DFT results

Q: What does DD-RSH-CAM give for Sr on As's site in As2Se3 (C2/m) (on the 4i site with 3 Se neighbours at a mean 2.47 Å)?
A: The d<sub>min</sub>(Sr–Se), q = -1 is 3.02 Å and the displacement of Sr from the lattice site in charge state -1 is 0.73 Å.